DFT results

r2SCAN predicts that a Zn atom (bonded to 4 O; 3.62 Å from the defect) at an O vacancy (charge +2; the missing O was bonded to 2 In and 1 Zn; nearest metals Zn at 2.0 Å, In at 2.0 Å, In at 2.6 Å, Ga at 3.1 Å and Ga at 3.2 Å) in amorphous InGaZnO4 cooled from the melt at 270 K/ps (remark: such values missed their lab check; a learned potential made the glass) has a C_Q(⁶⁷Zn) of 26.3 MHz and a quadrupolar asymmetry of 0.23.
r2SCAN gives a Zn atom (bonded to 4 O; 3.08 Å from the defect) at interstitial H (charge -1; as H on metal; nearest metals Zn at 1.8 Å, In at 1.9 Å, Zn at 3.0 Å, Zn at 3.1 Å and In at 3.2 Å) in amorphous In-Ga-Zn oxide (In:Ga:Zn = 4:2:3) (remark: such values missed their lab check; a learned potential made the glass; usually not the lowest form at this charge) a C_Q(⁶⁷Zn) of -13.5 MHz and a quadrupolar asymmetry of 0.32.
HSE06 on r2SCAN geometries gives a Zn atom (bonded to 5 O; 3.73 Å from the defect) at an O vacancy holding one H (charge +1; as H on metal; the missing O was bonded to 2 In, 1 Ga and 1 Zn; nearest metals Zn at 1.9 Å, In at 2.2 Å, Ga at 2.4 Å, In at 2.6 Å and Zn at 3.1 Å) in a-In–Ga–Zn–O with cation ratio In:Ga:Zn = 2:1:2 (remark: such values missed their lab check; a learned potential made the glass) a C_Q(⁶⁷Zn) of 13.5 MHz.
LAK on r2SCAN geometries gives a Zn atom (bonded to 4 O; 2.83 Å from the defect) at interstitial H (charge +1; as a hydroxyl; nearest metals Zn at 2.5 Å, Zn at 2.5 Å, Zn at 2.6 Å, Zn at 2.7 Å and Zn at 2.8 Å) in amorphous In-Zn oxide (In:Zn = 1:5) (remark: such values missed their lab check; a learned potential made the glass; includes a lasting rearrangement of the glass) a C_Q(⁶⁷Zn) of 19.9 MHz.
r2SCAN gives a Zn atom (bonded to 4 O and 1 H; to 4 O without the defect; 1.91 Å from the defect) at an O vacancy holding one H (charge -1; as H on metal; the missing O was bonded to 2 Ga and 1 Zn; nearest metals Ga at 1.9 Å, Zn at 1.9 Å, Ga at 2.4 Å, Zn at 3.2 Å and Ga at 3.3 Å) in amorphous Ga-Zn oxide (Ga:Zn = 1:1) (remark: such values missed their lab check; a learned potential made the glass; metals trap two of the electrons, and in HSE06 such forms are almost never as stable as charge +1) a C_Q(⁶⁷Zn) of -23.3 MHz and a quadrupolar asymmetry of 0.85.
r2SCAN gives a Zn atom (bonded to 4 O; 2.28 Å from the defect) at an O vacancy (charge +2; the missing O was bonded to 1 In and 3 Zn; nearest metals Zn at 2.3 Å, Zn at 2.3 Å, Zn at 2.5 Å, In at 2.5 Å and Zn at 3.0 Å) in amorphous In-Zn mixed oxide with a molar In-to-Zn ratio of 1:1 (remark: such values missed their lab check; a learned potential made the glass; the sign means little, as η is near 1) a C_Q(⁶⁷Zn) of -18.6 MHz and a quadrupolar asymmetry of 0.96.
HSE06 on r2SCAN geometries gives a Zn atom (bonded to 4 O; 2.99 Å from the defect) at interstitial H (charge -1; as a hydroxyl; nearest metals Zn at 2.3 Å, Zn at 2.5 Å, In at 2.8 Å, In at 2.8 Å and Zn at 2.9 Å) in a-In–Ga–Zn–O with cation ratio In:Ga:Zn = 3:1:2 (remark: such values missed their lab check; a learned potential made the glass; it may ionize in a larger cell; metals trap two of the electrons, and in HSE06 such forms are almost never as stable as charge +1) a C_Q(⁶⁷Zn) of -9.8 MHz.
LAK on r2SCAN geometries gives a Zn atom (bonded to 6 O; to 4 O without the defect; 3.70 Å from the defect) at an O vacancy (charge +2; the missing O was bonded to 1 In, 1 Ga and 1 Zn; nearest metals Zn at 1.7 Å, Ga at 2.0 Å, In at 2.3 Å, Ga at 2.6 Å and Ga at 2.8 Å) in a-In–Ga–Zn–O with cation ratio In:Ga:Zn = 1:3:2 (remark: such values missed their lab check; a learned potential made the glass) a C_Q(⁶⁷Zn) of 23.4 MHz.
HSE06 on r2SCAN geometries predicts that a Zn atom (bonded to 5 O at 1.94 to 2.17 Å) in a-In–Ga–Zn–O with cation ratio In:Ga:Zn = 1:1:2 (quenched, defect-free, sample ID 1) (remark: such values missed their lab check; a learned potential made the glass; the sign means little, as η is near 1) has a C_Q(⁶⁷Zn) of -24.3 MHz.
HSE06 on r2SCAN geometries gives a Zn atom (bonded to 4 O; 3.60 Å from the defect) at an O vacancy (charge 0; the missing O was bonded to 1 In and 2 Ga; nearest metals Ga at 1.4 Å, Ga at 1.7 Å, In at 2.3 Å, Ga at 3.5 Å and Zn at 3.6 Å) in a-In–Ga–Zn–O with cation ratio In:Ga:Zn = 2:3:1 (remark: such values missed their lab check; a learned potential made the glass) a C_Q(⁶⁷Zn) of 19.3 MHz.
LAK on r2SCAN geometries predicts that a Zn atom (bonded to 4 O; 2.70 Å from the defect) at interstitial H (charge -1; as H on metal; nearest metals Ga at 1.7 Å, Zn at 1.7 Å, Ga at 2.5 Å, Zn at 2.7 Å and Ga at 3.0 Å) in a-In–Ga–Zn–O with cation ratio In:Ga:Zn = 1:2:1 (remark: such values missed their lab check; a learned potential made the glass; usually not the lowest form at this charge; includes a lasting rearrangement of the glass; the sign means little, as η is near 1) has a C_Q(⁶⁷Zn) of 22.3 MHz.
HSE06 on r2SCAN geometries predicts that a Zn atom (bonded to 4 O; 2.50 Å from the defect) at an O vacancy holding two H (charge +2; as one H on metal and a hydroxyl; the missing O was bonded to 1 In and 3 Zn; nearest metals Zn at 1.9 Å, Zn at 2.0 Å, Zn at 2.4 Å, In at 2.6 Å and Ga at 3.1 Å) in a-In–Ga–Zn–O with cation ratio In:Ga:Zn = 1:1:4 (remark: such values missed their lab check; a learned potential made the glass) has a C_Q(⁶⁷Zn) of -21.1 MHz.
LAK on r2SCAN geometries gives a Zn atom (bonded to 4 O; 3.66 Å from the defect) at an O vacancy holding one H (charge -1; as H on metal; the missing O was bonded to 1 In and 2 Zn; nearest metals Zn at 1.9 Å, Zn at 2.2 Å, In at 2.4 Å, In at 2.8 Å and Zn at 3.1 Å) in amorphous In-Ga-Zn oxide (In:Ga:Zn = 2:1:3) (remark: such values missed their lab check; a learned potential made the glass; it may ionize in a larger cell; metals trap two of the electrons, and in HSE06 such forms are almost never as stable as charge +1) a C_Q(⁶⁷Zn) of 28.8 MHz.
r2SCAN gives a Zn atom (bonded to 4 O at 1.89 to 2.17 Å) in amorphous In-Ga-Zn oxide (In:Ga:Zn = 1:3:6) (defect-free, quenched sample 4) (remark: such values missed their lab check; a learned potential made the glass) a C_Q(⁶⁷Zn) of 36.8 MHz and a quadrupolar asymmetry of 0.29.
r2SCAN gives a Zn atom (bonded to 5 O; 2.43 Å from the defect) at interstitial H (charge +1; as a hydroxyl; nearest metals Ga at 2.4 Å, Zn at 2.4 Å, Ga at 2.6 Å, Ga at 3.1 Å and Ga at 3.2 Å) in amorphous Ga-Zn mixed oxide with a molar Ga-to-Zn ratio of 5:1 (remark: such values missed their lab check; a learned potential made the glass) a C_Q(⁶⁷Zn) of 15.3 MHz and a quadrupolar asymmetry of 0.60.
r2SCAN predicts that a Zn atom (bonded to 4 O; 2.64 Å from the defect) at interstitial H (charge -1; as H on metal; nearest metals Zn at 1.6 Å, Zn at 1.7 Å, Zn at 2.6 Å, Zn at 2.6 Å and Zn at 2.8 Å) in amorphous In-Zn mixed oxide with a molar In-to-Zn ratio of 1:3 (remark: such values missed their lab check; a learned potential made the glass; usually not the lowest form at this charge; includes a lasting rearrangement of the glass) has a C_Q(⁶⁷Zn) of 16.1 MHz and a quadrupolar asymmetry of 0.75.